[PW91] PbTiBa2O6 (Amm2, No. 38): computed direct gap Eg,dir = 1.163 eV
[PBE0@PBE] 3C-SiC (F-43m, No. 216), at 10 GPa: computed direct gap Eg,dir = 6.455 eV; vs measured: SiC (3C, F-43m) at ambient pressure: smallest direct gap = 6.0 eV (298 K)
[SCAN] PbCdSeTe (P3m1, No. 156): computed direct gap Eg,dir = 1.248 eV
[PBEsol] WMoPb2O8 (I-4, No. 82): computed direct gap Eg,dir = 2.852 eV
[GW (G0W0 from LDA)] NbYO4 (P-4m2, No. 115): computed direct gap Eg,dir = 3.208 eV; vs measured: NbYO4 (C2/c): band gap = 4.1 eV
[HSE06@PBE] HfSi5N8 (R-3m, No. 166), on the lattice of GeSi5N8: computed direct gap Eg,dir = 3.202 eV
[HSE06@PBE] TlCl (Fm-3m, No. 225), +1.5% uniaxial strain along [001]: computed direct gap Eg,dir = 3.320 eV; vs measured: unstrained TlCl (Pm-3m): smallest direct gap = 3.42 eV
[GW (G0W0 from PBE)] Al2AsSb (R3m), +2% biaxial strain in the (11-20) plane: computed direct gap Eg,dir = 0.871 eV
[LDA] LuScO3 (P3m1, No. 156), +1.6% biaxial strain in the (0001) plane: computed direct gap Eg,dir = 3.874 eV
[PBE] SnAl2O5 (Cmcm, No. 63), +1.6% biaxial strain in the (001) plane, other dimensions held: computed direct gap Eg,dir = 3.176 eV
[r2SCAN] tetragonal LaVO4 (I41/amd): computed direct gap Eg,dir = 3.436 eV
[LDA] BiSb3Se3Te3, free-standing 2D crystal: computed direct gap Eg,dir = 1.054 eV
[GW (G0W0 from PBE)] NaCl-type GaN: computed direct gap Eg,dir = 3.561 eV; vs measured: GaN (hexagonal, P63mc): band gap = 3.4 eV
[HSE06@PBE] AlGaBN3 (P3m1, No. 156), at 1.5 GPa: computed direct gap Eg,dir = 4.637 eV
[PBE0@PBE] Hf4Sr2PbBaO12 (I4/mmm, No. 139), +1% biaxial strain in the (001) plane, other dimensions held: computed direct gap Eg,dir = 5.968 eV
[GW (G0W0 from PBE)] Li6PBi (P-6m2), +1.5% biaxial strain in the (0001) plane: computed direct gap Eg,dir = 1.758 eV